First-principles data

Calculations on a single Fe_ad on TiN(111) + 1 ML O (adlayer at the next N lattice positions) with transition-state theory on r²SCAN+rVV10 (remark: this method missed its lab check on barriers; an idealized termination) yield a rate per path of hopping in the easiest direction (25 °C) of 6900 s⁻¹, a rate per path of hopping in the easiest direction (100 °C) of 420000 s⁻¹, a rate per path of hopping in the easiest direction (250 °C) of 4.5e+07 s⁻¹ and a rate per path of hopping in the easiest direction (400 °C) of 6e+08 s⁻¹.
Calculations on Ta on Hf's site in HfO2 [Pca21] (charge -1, spin 1, about C1 symmetry, nucleus: Hf with 7 O at 2.05 to 2.26 Å, 3.51 Å from the atom with the most spin) with r²SCAN on HSE06 geometries (remark: the electron may be partly the host's own) yield a net spin on the atom (in its Voronoi cell) of 0.009 electrons.
Calculations on the reaction O-WCl4* + N2H4 → O-WCl3(NHNH2)* + HCl (co-reactant's ligand exchange; following O-H* + WCl5 → O-WCl4* + HCl; the grafted W is bonded to one O and one OH of the surface) on α-cristobalite SiO2(101) with 4.9 Q3 silanols (single Si-OH) per nm² (1.63 nm² cell) with HSE06-D3(BJ)//r²SCAN+rVV10 (remark: r2SCAN+rVV10 missed its lab check on barriers; other bonds change too; the saddle may be that of another motion) yield a reverse barrier (from the adsorbed products) of 0.28 eV and an overall barrier (largest rise from any state to a later one, desorption included) of 1.75 eV.
With PBE0-D3(BJ)//ωB97X-D3(BJ), we obtain for the reactant complex of the gas-phase ligand exchange Ni(EtCp)2 + AlCl3 → Ni(EtCp)Cl + Al(EtCp)Cl2 (triplet) (remark: not checked against measurements) an enthalpy at 298 K relative to the separated reactants of -93.8 kJ/mol.
Calculations on a Ga atom (neighbours O at 1.82, 1.84, 1.86 and 1.87 Å; nearest metal Zn at 2.87 Å) in amorphous gallium-zinc oxide (1:5 Ga:Zn) (defect-free, quenched sample 7) with r2SCAN (remark: not checked against measurements; a learned potential made the glass) yield an initial-state Ga 1s binding-energy shift (relative to its element's mean in the defect-free film) of 0.16 eV.
With r2SCAN, we obtain for an ordered alloy with W on 1 of 16 Ru sites in Ru [P63/mmc] (neutral Ru15W cell of symmetry P-6m2, in tension along [0001], other stresses relaxed) a distance between the Ru-Ru neighbours that the load stretches most (at 13.8% tensile strain) of 3.064 Å, a distance between the Ru-Ru neighbours that the load stretches most (at 14.1% tensile strain) of 3.074 Å, a distance between the Ru-Ru neighbours that the load stretches most (at 14.4% tensile strain) of 3.078 Å and a distance between the Ru-Ru neighbours that the load stretches most (at 15% tensile strain) of 3.107 Å.
Calculations on a complex of F incorporated on the C sublattice and Mg incorporated on the Si sublattice (FC–MgSi) in 4H-carborundum (4H polytype, charge -1, on the C site with 4 Si at 1.89 Å and the Si site with 4 C at 1.89 to 1.90 Å) with r2SCAN yield a Bader charge of Si (mean over 2 atoms 3.2 Å from the defect's centre) of 2.73 e, a Bader charge of Si (one atom 3.4 Å from the defect's centre) of 2.75 e, a Bader charge of Si (mean over 2 atoms 3.7 Å from the defect's centre) of 2.73 e, a Bader charge of Si (one atom 3.8 Å from the defect's centre) of 2.74 e and a Bader charge of C (one atom 3.8 Å from the defect's centre) of -2.75 e.
Calculations on a free-standing (0001) film of 7 cation layers cut from α (corundum, R-3c) Al2O3 (indexed on a 4.8 × 4.8 × 13.0 Å cell, 2×2 cell, bare, doped with 2 Ca for Al and 1 O vacancy per 78 Å² cell, dopants in the second cation layer) with one-shot HSE06 on r²SCAN+rVV10 orbitals and geometries (remark: not checked against measurements; the k-mesh can miss a band edge) yield an ionisation energy (face near the dopants) of 6.71 eV, an ionisation energy (far face) of 6.99 eV, an electron affinity (face near the dopants) of 1.28 eV, an electron affinity (far face) of 1.56 eV and a calculated band gap (counting any surface states) of 5.43 eV.
With rev-vdW-DF2, we obtain for a 2-atom In cluster on Si(111), with one CH3 on each top Si atom (lowest form found, unreacted with the surface) (remark: the same calculation in r2SCAN+rVV10 missed its lab check) a binding energy per atom against isolated adatoms (positive if bound) of 0.61 eV, an energy to detach one atom as an isolated adatom of 1.23 eV and a binding energy per atom against free atoms (positive if bound) of 0.86 eV.
With optB88-vdW//rev-vdW-DF2, we obtain for the reaction Si2Cl6* → SiCl2SiCl3* + Cl* on Si-terminated C54-TiSi2(111) precovered with 1.7 C6H6 per nm² (1.82 nm² cell) (remark: the same calculation in rev-vdW-DF2 missed its lab check on clean surfaces' barriers; the clean surface's cell may differ in width; it binds differently on the clean surface) an energy of the transition state less that on the clean surface, both relative to the gas of -0.44 eV.
Calculations on CH3 adsorbed on Al/Ni-terminated NiAl(110) precovered with 1.2 iPr-dad per nm² (1.64 nm² cell, iPr-dad: 1,4-diisopropyl-1,4-diazabutadiene) with r²SCAN+rVV10//rev-vdW-DF2 (remark: the same calculation in rev-vdW-DF2 missed its lab check on clean surfaces) yield an adsorption energy (negative if bound) of -1.67 eV.
With HSE06, we obtain for an O vacancy near the interface of amorphous Al2O3 on amorphous SiO2 (5.2 Å into the amorphous Al2O3 from interface 1) (remark: one site in one model; the glass itself may hold the carrier; this method missed its lab check) a transition level above valence band of amorphous Al2O3 (0/-2) of 5.05 eV.
With LC-ωPBE-D3(BJ)/SMD//B3LYP-D4, we obtain for water attack on cluster-modeled GeO2 (Ge(OH)3-OGe(OH)3) with Ge-O bond rupture in aqueous solution (no further explicit waters, etchant at 1 mol/L, direct path with no adduct) (remark: this method missed its lab check) a Gibbs energy barrier at 25 °C (largest rise from the reactants or any minimum reached first) of 108.0 kJ/mol and a log10 of the Eyring rate per bond in s⁻¹ (25 °C, in pure water) of -6.1.
Calculations on a C atom (bonded to 3 H and C) of intact adsorbed (1,5-cyclooctadiene)(ethylcyclopentadienyl)iridium on bare Ir(111) slab (coverage 0.63 per nm²) with r²SCAN+rVV10 (remark: partly dissociated, with a bond stretched by over 18%) yield a bond length C-H of 1.09 Å, a bond length C-C of 1.52 Å and a height above the adsorbate-free surface's top heavy atom of 4.6 Å.
With DD-RSH-CAM, we obtain for Mn in an interstitial position (Mn_i) in ordered Ga0.125Al0.875N [#8] (an ordered alloy) (remark: a lower state may be missing; this method missed its lab check on levels) an emission width at 300 K (hole capture at charge +1) of 0.63 eV.
With DD-PBE0 on HSE06 geometries, we obtain for a complex of Li incorporated on the Mg sublattice and Li incorporated on the Mg sublattice (LiMg–LiMg) in rock-salt magnesia (charge -1, spin 1/2, about C2v symmetry) (remark: HSE06, which gave the structure, may spread the hole too far) a net spin on all the Li atoms of 0.00 electrons, a net spin on all the Mg atoms of -0.01 electrons and a net spin on all the O atoms of 1.01 electrons.